We ran r2SCAN meta-GGA on an O atom (bonded to 1 In, 1 Ga and 2 Zn; 2.94 Å from the defect) at interstitial H (charge +1; as a hydroxyl; nearest metals Zn at 2.4 Å, Zn at 2.4 Å, In at 2.6 Å, Ga at 2.7 Å and In at 2.9 Å) in amorphous indium gallium zinc oxide with an atomic ratio of In:Ga:Zn = 5:1:6 (remark: such values missed their lab check; a learned potential made the glass; the sign means little, as η is near 1) and found that its quadrupole coupling C_Q of ¹⁷O is 1.70 MHz and its field-gradient asymmetry η is 0.95.

We ran r2SCAN meta-GGA on V_As in B3 aluminum arsenide (total magnetic moment 0 μB for q = +1 and 1 μB for q = 0) (remark: one charge is never the lowest (negative U); such values missed their lab check) and found that its relaxation energy (charge +1, from the geometry of charge 0) is 0.55 eV, its Huang Rhys factor (charge +1, from the geometry of charge 0) is 37, its effective phonon energy (charge +1, along the +1/0 configuration coordinate) is 14 meV, its relaxation energy (charge 0, from the geometry of charge +1) is 0.47 eV, its Huang Rhys factor (charge 0, from the geometry of charge +1) is 32 and its effective phonon energy (charge 0, along the +1/0 configuration coordinate) is 14 meV.

When Ir(Me-amd)(CO)2 adsorbed on Ir(111) precovered with 7.4 O per nm² (1.61 nm² cell, Me-amd: N,N'-dimethylacetamidinate) is calculated with optB88-vdW//rev-vdW-DF2 (remark: the same calculation in rev-vdW-DF2 missed its lab check on clean surfaces), the adsorption energy (negative if bound) is -2.25 eV and the change in adsorption energy from the clean surface (positive if weaker) is 1.10 eV.

We ran harmonic transition-state theory on RPBE//rev-vdW-DF2 on the reaction chd* → cyclo[CH2CHCHCHCHCH]* + H* on Ru(0001) precovered with 1.3 cod per nm² (1.59 nm² cell, chd: 1,3-cyclohexadiene, cod: 1,5-cyclooctadiene) (remark: an adsorbed state may be short-lived; may be too fast, as any rise to the separated fragments isn't counted) and found that its log10 of the forward rate constant in s⁻¹ (200 °C) is 12.8, its log10 of the forward rate constant in s⁻¹ (300 °C) is 12.9 and its log10 of the forward rate constant in s⁻¹ (400 °C) is 12.9.

When an In atom (bonded to 5 O; to 6 O without the defect; 3.77 Å from the defect) at interstitial H (charge -1; as a hydroxyl; nearest metals Zn at 2.2 Å, Zn at 2.4 Å, Zn at 2.5 Å, In at 2.7 Å and In at 2.7 Å) in amorphous In-Zn oxide (In:Zn = 1:2) is calculated with LAK on r2SCAN geometries (remark: such values missed their lab check, which had only other elements; a learned potential made the glass; metals trap two of the electrons, and in HSE06 such forms are almost never as stable as charge +1; includes a lasting rearrangement of the glass), the quadrupole coupling C_Q of ¹¹⁵In is 196 MHz.

We ran RPBE//rev-vdW-DF2 on the reaction Hf(CH3)2Cp2* → Hf(CH3)2(Cp)* + (Cp)* on Hf/N-terminated HfN(100) (remark: the saddle is mainly another motion than the bond's breaking) and found that its energy of the transition state relative to the gas-phase reactant is 1.87 eV.

We ran r2SCAN+rVV10+SOC on Si substitutional at the Sn site of freestanding single-layer SnO (remark: the same atoms are lower as another defect; such values missed their lab check) and found that its transition level above valence band (+1/0) is 1.70 eV, its transition level below conduction band (+1/0) is 1.71 eV, its transition level relative to the vacuum level (+1/0) is -4.17 eV, its transition level above valence band (0/-1) is 2.79 eV, its transition level below conduction band (0/-1) is 0.62 eV and its transition level relative to the vacuum level (0/-1) is -3.07 eV.

We ran ωB97M-V/C-PCM//B3LYP-D4 on Si-C scission of Si(OH)3-CF3 by HF2⁻ in water, modelling a low-k film before or after plasma exposure (associative pathway, 3 additional explicit waters, etchant concentration 1 mol/L) (remark: this method missed its lab check) and found that its Gibbs energy barrier at 25 °C (largest rise from the reactants or any minimum reached first) is 60.8 kJ/mol and its log10 of the Eyring rate per bond in s⁻¹ (25 °C, 1 mol/L of etchant) is 2.1.

We ran one-shot HSE06 on r2SCAN+rVV10 orbitals and geometries on an antipolar Pbca ZrO2 (210) slab in vacuum (8 cation layers) (indices for (a, b, c) = (10.1, 5.3, 5.1) Å, 3 H2O(ads) per 74 Å² on each side) (remark: not checked against measurements; sensitive to the arrangement of H; the k-mesh can miss a band edge) and found that its electron affinity (from the bulk band edge, mean of both faces) is 1.79 eV.

When the elementary step CH3NH2* + * → CH3NH* + H* on Mo5Si3(110) with Si termination is calculated with harmonic transition-state theory on rev-vdW-DF2 (remark: this method missed its lab check on barriers), the log10 of the forward rate constant in s⁻¹ (200 °C) is 5.7, the log10 of the forward rate constant in s⁻¹ (300 °C) is 6.9, the log10 of the forward rate constant in s⁻¹ (400 °C) is 7.7, the log10 of the backward rate constant in s⁻¹ (300 °C, per site at unit coverages) is -1.3 and the log10 of the reaction probability per collision from the gas (300 °C) is -1.0.

We ran r2SCAN+rVV10 on a single Al adatom at a B step (with a triangular microfacet) of Pd(111) (remark: this method missed its lab check on metal adatoms; the adatom is metastable, as it's lower once it enters or rearranges the surface; the slab's magnetism may be an artefact) and found that its adsorption energy at the step's foot, from the free atom (negative if bound) is -5.895 eV.

We ran r2SCAN meta-GGA on polar orthorhombic (Pca21) ZrO2 with Ba on 6.25% of the cation sites and Nb on 12.5% of the cation sites (stress-free, one quasi-random Zr26Nb4Ba2O64 cell) and found that its mean static permittivity (at fixed strain) is 30.6, its static permittivity along the long axis a (at fixed strain) is 25.9, its static permittivity along b (at fixed strain) is 33.9 and its static permittivity along the polar axis c (at fixed strain) is 31.9.

When a gain peak (mostly the scissor of NH2 bonded to two Rh) in the infrared difference spectrum (after less before, reacting groups only, field normal to the surface, 20 cm-1 line width) of the step N2H4 → NH2* + NH2* (N2H4 dissociates at its N-N bond) on bare Rh(111) (1.0 nm² cell) is calculated with r2SCAN+rVV10 (remark: not checked against measurements; the product may have lower forms), the infrared intensity gained (per cell, as that of one line of the same height) is 52 km/mol.

We ran optB88-vdW on rev-vdW-DF2 geometries on an ordered monolayer of the thiol C18H38S (R-SH → RS* + ½ H2, R = octadecyl) on clean Ta-terminated θ-TaN(0001) (remark: this kind of calculation missed its lab check) and found that its packing density with the lowest energy per molecule (out of 3.84, 4.48 and 5.38) is 4.48 molecules/nm².

We ran DD-RSH-CAM on Pt on Ti's site in rhombohedral BaTiO3 (space group R3m) (remark: a further charge may be stable) and found that its lowest stable charge is -2 e.

We ran r2SCAN meta-GGA on an O atom (bonded to 2 In and 1 Ga; 3.53 Å from the defect) at an O vacancy (charge +2; the missing O was bonded to 1 In and 3 Zn; nearest metals Zn at 1.9 Å, Zn at 2.4 Å, Zn at 2.4 Å, In at 2.6 Å and Zn at 3.1 Å) in amorphous In-Ga-Zn oxide (In:Ga:Zn = 2:1:2) (remark: such values missed their lab check; a learned potential made the glass) and found that its quadrupole coupling C_Q of ¹⁷O is 5.21 MHz and its field-gradient asymmetry η is 0.56.

We ran r2SCAN+rVV10 on the band of the W-F stretch of F bonded to W (one mode per cell) at the reacting site after the step WF5* → WF4* + F* (earlier: WF6 dissociates at its bond to F) on bare molybdenum (110) substrate (computational cell 1.1 nm² in area) (remark: such values missed their lab check in r2SCAN+rVV10; other bonds also changed, which the equation doesn't show; the product may have lower forms) and found that its harmonic wavenumber is 663 cm-1.

When the (N_O–N_O) defect complex in A-lanthanum(III) oxide (charge +3, at a 4-fold site of O, C2h symmetry, local vibrational mode: the only one, mainly a stretch of N-N) is calculated with RPBE at r2SCAN's lattice (remark: its lab check passed, but had no case like this), the harmonic wavenumber is 1822 cm-1.

When an O atom (bonded to 3 In and 1 Ga; 3.81 Å from the defect) at an O vacancy holding two H (charge 0; as two H on metals; the missing O was bonded to 2 In and 1 Ga; nearest metals Ga at 2.0 Å, In at 2.0 Å, In at 2.2 Å, Ga at 3.2 Å and Ga at 3.4 Å) in amorphous indium gallium zinc oxide with an atomic ratio of In:Ga:Zn = 3:2:1 is calculated with r2SCAN meta-GGA (remark: not checked against measurements; a learned potential made the glass; with the core hole its sign may differ), the initial-state O 1s binding-energy shift (relative to its element's mean in the defect-free film) is -0.23 eV and the initial-state O 1s binding-energy shift (relative to the same atom without the defect) is 0.04 eV.

When Sb_Al in aluminum (space group Fm-3m) is calculated with r2SCAN meta-GGA, the magnetic moment of Sb is 0 μB, the relaxation volume is 12.4 Å³ and the shortest Sb-Al distance is 2.92 Å.

When the ligand transfer F* + NbCl5 → Cl* + NbFCl4, which hands Cl to a top Zn atom (originally bonded to 5 F) on ZnF2 (110) (periodic surface cell, 1.65 nm² in area) is calculated with r2SCAN+rVV10 (remark: the saddle may be that of another motion), the Bader charge of the reacting Zn atom at the transition state is 1.46 e, the Bader charge of the reacting F atom at the transition state is -0.71 e, the Bader charge of the reacting Nb atom at the transition state is 2.52 e and the Bader charge of the reacting Cl atom at the transition state is -0.61 e.

We ran HSE06 hybrid DFT on Ti on Hf's site next to a vacancy of O in HfO2 (space group Pca21) (charge +1, spin 1/2, on the O site with 4 Hf at a mean 2.18 Å, about C1 symmetry, nucleus: Ti with 6 O at 1.91 to 2.30 Å, part of the defect and with the most spin) (remark: the electron may be partly the host's own) and found that its net spin on the atom (in its Voronoi cell) is 0.870 electrons, its net s spin on the atom (in its PAW sphere) is 0.010 electrons, its net p spin on the atom (in its PAW sphere) is 0.007 electrons and its net d spin on the atom (in its PAW sphere) is 0.803 electrons.

We ran PBE0-D3(BJ)//ωB97X-D3(BJ) on the gas-phase reaction SiHCl2OCH3 + CH3OH → SiHCl(OCH3)2 + HCl and found that its reaction enthalpy at 298 K is -11.2 kJ/mol.

When an In atom (bonded to 4 O; 3.83 Å from the defect) at interstitial H (charge -1; as a hydroxyl; nearest metals Ga at 2.3 Å, Zn at 2.5 Å, Zn at 2.8 Å, Ga at 2.9 Å and In at 2.9 Å) in amorphous indium gallium zinc oxide with an atomic ratio of In:Ga:Zn = 2:3:1 is calculated with LAK on r2SCAN geometries (remark: such values missed their lab check, which had only other elements; a learned potential made the glass; it may ionize in a larger cell; metals trap two of the electrons, and in HSE06 such forms are almost never as stable as charge +1; the sign means little, as η is near 1), the quadrupole coupling C_Q of ¹¹⁵In is -115 MHz.

When the (Si_Al–N_i) defect complex in wurtzite aluminum nitride (space group P6_3mc) (charge +1, Cs symmetry, local vibrational mode: the 2nd highest of 2, mostly of atoms other than the defect's N and Si, in a phonon gap) is calculated with r2SCAN meta-GGA, the share of the mode's kinetic energy (on an N 1.76 Å from the defect's Si) is 0.23, the share of the mode's kinetic energy (on an N 1.36 Å from the defect's N) is 0.20, the share of the mode's kinetic energy (on a nearby Al) is 0.08, the share of the mode's kinetic energy (on an N 1.74 Å from the defect's Si, the higher in share of 2 such) is 0.06, the share of the mode's kinetic energy (on the defect's Si) is 0.03 and the share of the mode's kinetic energy (on an N 1.74 Å from the defect's Si, the lower in share of 2 such) is 0.03.

When the second transition state in the aqueous cleavage of the Si-C bond of SiF3-CH2Si(OH)3 (a cluster model of SiC or SiCO) by HF2⁻ (3 further explicit waters, etchant at 1 mol/L, associative path; at this point: Si-F forms and H transfer) is calculated with B3LYP-D4/C-PCM, the Si-C distance (bond to the leaving group) is 1.902 Å, the magnitude of the imaginary frequency is 121 cm-1, the Si-F distance (forming bond) is 2.425 Å and the angle between the forming bond and the bond to the leaving group is 81 degrees.

When the reaction SiH3Cl(g) → SiH3* + Cl* (dissociative adsorption; SiH3 goes to the Ge rest atom and Cl to the Ge adatom) at an adatom and the nearest rest atom (bare Ge and bare Ge) on clean germanium (111) surface with a 2×2 array of adatoms (slab model with a 1.66 nm² lateral cell) is calculated with r2SCAN+rVV10, the Si-Ge distance at the transition state (a bond that the reaction forms) is 2.65 Å, the Cl-Ge distance at the transition state (a bond that the reaction forms) is 2.63 Å, the Si-Cl distance at the transition state (a bond that the reaction breaks) is 2.37 Å and the lower bound on the transition state's imaginary frequency is 133 cm-1.

When the recoil ejection of F from the surface of rearranged form of fluorinated β-Ga2O3(010), with terminal F and bridging F (highest-lying F (1 F-Ga bond to the surface) kicked 25° from the outward normal at a random open azimuth, 1.37 nm² in-plane cell, 0 K) is calculated with r2SCAN molecular dynamics (remark: not checked against measurements; from the kinematics of one elastic head-on hit from behind, so not a sputtering threshold), the minimum He ion energy to give the threshold recoil is 10.3 eV, the minimum Ne ion energy to give the threshold recoil is 5.92 eV, the minimum Ar ion energy to give the threshold recoil is 6.77 eV, the minimum Kr ion energy to give the threshold recoil is 9.81 eV, the minimum Xe ion energy to give the threshold recoil is 13.4 eV and the minimum electron energy to give the threshold recoil is 48.9 keV.

We ran DD-RSH-CAM on Al_i in ordered Mg0.5Zn0.5O (space group Pmc2_1) (alloy with ordered site occupancies) (remark: this charge state isn't settled) and found that its distance from the Al atom to its nearest neighbour, O (charge +3) is 1.75 Å, its distance from the Al atom to its nearest neighbour, O (charge +2) is 1.75 Å and its distance from the Al atom to its nearest neighbour, O (charge +1) is 1.81 Å.

We ran HSE06 + transition-state theory with r2SCAN prefactors on H at an interstitial site in amorphous Ga-Zn oxide (Ga:Zn = 1:5 at. ratio) (independent structural model 2 with 150 atoms) (remark: a learned potential made the glass; the activation energy is too high, to judge by measurements) and found that its log10 of the defect's diffusivity in cm²/s (charge +1, at 100 °C) is -22.2, its log10 of the defect's diffusivity in cm²/s (charge +1, at 200 °C) is -17.7, its log10 of the defect's diffusivity in cm²/s (charge +1, at 300 °C) is -14.7 and its log10 of the defect's diffusivity in cm²/s (charge +1, at 400 °C) is -12.6.

When C49-TiSi2(021), Si-terminated, with one Si at 5.4 Å depth replaced by Ni (a < c < b setting) is calculated with r2SCAN+rVV10 on rescaled rev-vdW-DF2 geometries (remark: the same calculation in rev-vdW-DF2 missed its lab check on pure metals; the real surface would probably be partly covered by its own adatoms; not fully relaxed), the substitution energy (Ni taken from ferromagnetic solid Ni, Si returned to solid Si) is 0.55 eV.

When the reaction AlClI3* → AlClI2* + I* on Al-terminated D023-ZrAl3(110) is calculated with r2SCAN+rVV10//rev-vdW-DF2 (remark: the same calculation in rev-vdW-DF2 missed its lab check; an earlier saddle may be higher), the activation barrier from the adsorbed reactant is 0.15 eV.